When the reaction Ge2H6(g) → Ge2H5* + H* (dissociative adsorption) at the two atoms of one dimer (bare Si and bare Si) on clean Si(001)-2×1 (2.36 nm² cell) is calculated with r²SCAN+rVV10 (remark: not checked against measurements), the ΔE_ads before reaction (negative if bound) is -0.71 eV and the reaction energy ΔE, separated reactants → product is -2.78 eV. We ran ωB97M-V//r²SCAN+rVV10 on the etch step (*O)3SiF + H2O(g) → (*O)2SiF(OH) + *OH (H2O breaking the Si-O back bond) on amorphous SiO2 with a surface OH concentration of 4.1 × 10¹⁴ cm⁻² (at a site where one Si atom starts bonded to F at 1.59, O at 1.60, O at 1.63, O at 1.63 Å, 1.45 nm² cell) (remark: not checked against measurements; one patch of a glass that a learned potential made; one site of one small amorphous model; the reference surface relaxed to a lower form; the surface is metastable, as it has a lower form) and found that its adsorption energy of the reactant in the initial state, negative when bound is -0.72 eV, its ΔE_rxn (separated reactants → product) is -1.16 eV and its ΔE (separated reactants → product, best site) is -1.25 eV. When the reaction Ge2H6(g) → Ge2H5* + H* (dissociative adsorption; Ge2H5 goes to the Ge atom and H to the Si atom) at the two atoms of one dimer (bare Si and bare Ge) on otherwise H-covered Si(001) with a (2×1) reconstruction (2.36 nm² cell) is calculated with r²SCAN+rVV10 (remark: not checked against measurements), the ΔE_ads before reaction (negative if bound) is -0.55 eV and the reaction energy ΔE, separated reactants → product is -2.42 eV. We ran rev-vdW-DF2//r²SCAN+rVV10 on the reaction GeH4(g) → GeH3* + H* (dissociative adsorption) at the two atoms of one dimer (bare Ge and bare Ge) on otherwise H-covered Ge(001)-2×1 (2.56 nm² cell) (remark: not checked against measurements) and found that its ΔE_ads before reaction (negative if bound) is -0.31 eV and its reaction energy ΔE, separated reactants → product is -1.45 eV. When the reaction O-H* + SiMe3(NMe2) → O-SiMe3* + HNMe2 (first ligand exchange) on (0001) surface of β-Si3N4 covered by 6.0 OH and 6.0 NH per nm² (1.50 nm² cell) is calculated with HSE06-D3(BJ)//r²SCAN+rVV10 (remark: not checked against measurements), the ΔE_ads before reaction (negative if bound) is -0.97 eV, the overall reaction energy, from separated reactants to separated products is -1.02 eV, the overall reaction energy at the best site found, separated reactants to separated products is -1.11 eV, the energy of reaction from isolated reactants to adsorbed products, before any product desorbs is -1.93 eV and the E_des of the gaseous product is 0.91 eV.